Computed values

A Cl atom (bonded to Si) of intact adsorbed SiH2Cl2 on bare Mo(110) (coverage 0.89 per nm²) was studied in PBEsol ΔSCF on r2SCAN+rVV10 geometries (remark: its lab check passed, but had no case like this; at best metastable, as a reacted form is lower), where its Cl 2p3/2 BE (vs. EF, one-point calibration to experiment) equals 199.10 eV.
Within PBEsol ΔSCF on r2SCAN+rVV10 geometries, a surface Cl atom (bonded to Si; 1.1 Å below the adsorbate-free surface's top heavy atom) beside intact adsorbed 1,3-dimethylimidazol-2-ylidene on Si(100)-(2×1), with one Cl on each dimer atom (coverage 0.85 per nm²) (remark: a bond of the surface opens) is found to have a Cl 2p3/2 core-electron binding energy (CEBE) from the adsorbate-free substrate's vacuum level on a scale anchored to one measured line of 202.90 eV.
Within PBEsol ΔSCF on r2SCAN+rVV10 geometries, a Cl atom (bonded to 3 Ru of the surface) of the adsorbed product of the step TiCl4 → TiCl3* + Cl* on Ru(0001)-(2×2) with 0.25 ML of O in hcp sites (coverage 0.99 per nm²) (remark: its lab check passed, but had no case like this; the product may have lower forms) is found to have a Cl 2p3/2 BE (vs. EF, one-point calibration to experiment) of 198.73 eV.
Within r2SCAN ΔSCF on r2SCAN+rVV10 geometries, a Cl atom (bonded to 3 Cu of the surface; one of 3 alike) of reacted SbCl3 (split into Sb (on Cu) and 3 × Cl (on Cu)) on clean Cu(111) (coverage 1.14 per nm²) (remark: its lab check passed, but had no case like this; other products may be lower) is found to have a Cl 2p3/2 BE (vs. EF, one-point calibration to experiment) of 198.31 eV.